First-principles data

As1 Nb1 [I4₁md, tetragonal] / vdW-DF3-opt2 / wavenumber of the lowest-lying optical phonon at the Brillouin zone centre (negative if imaginary) 147.1 cm-1
BaLuO6Br [P312] / DFT-PBEsol / wavenumber of the lowest-lying optical phonon at the Brillouin zone centre (negative if imaginary) 35.40 cm-1